- fully passivated Si(100)-2×1 with one OH on each dimer atom along one side of the row and one H on each along the other, band of the antisymmetric C-H stretch of CH2 bonded to C and N (mixed with the antisymmetric C-H stretch of CH3 bonded to N; the higher in wavenumber of 2 such; one mode per cell) at the reacting site after the step O-H* + Hf(NEtMe)4 → O-Hf(NEtMe)3* + HNEtMe, in-plane cell area of 1.2 nm²: GGA-PBEsol (remark: the product may have lower forms) avg. bond length (stretching bonds) 1.111 Å
- alpha-cristobalite SiO2 (101) surface carrying 4.9 × 10¹⁴ single silanols/cm², band of the O-H stretch of hydrogen-bonded OH bonded to In and Si (one mode per cell) at the reacting site after the step O-H* + InMe3 → O-InMe2* + CH4, in-plane cell area of 1.6 nm²: rev-vdW-DF2 (remark: the product may have lower forms) avg. bond length (stretching bonds) 0.987 Å
- β-Si3N4(0001) with NH2 and NH coverages of 6.0 and 6.0 nm⁻², band of the Si-N stretch of NH2 bonded to Si (mixed with the motion of the slab's own bonds; bend of NH bonded to two Si; one mode per cell) at the reacting site after the step N-HfCl3* + NH3 → N-HfCl2(NH2)* + HCl (earlier: HfCl4 binds at N-H and loses Cl as HCl), in-plane cell area of 1.5 nm²: r2SCAN+rVV10 (remark: the product may have lower forms) avg. bond length (stretching bonds) 1.738 Å, k∥ (Cartesian, interatomic, along the bond) 18.5 eV/Å², relative weight of the specified vibration in the band 32 %
- hydroxylated α-Al2O3(0001) (15.3 bridging OH/nm²), band of the symmetric C-H stretch of CH3 bonded to N (2 modes per cell) at the reacting site after the step O-H* + SiMe2(NMe2)2 → O-SiMe2(NMe2)* + HNMe2, in-plane cell area of 1.4 nm²: r2SCAN+rVV10 (remark: the product may have lower forms) avg. bond length (stretching bonds) 1.100 Å, k∥ (Cartesian, interatomic, along the bond) 27.5 eV/Å²